[HSE] BiMnCuSe₃ (P2₁/m) (remark: not the ground state): max. atomic spin moment m_s = 4.561 μ_B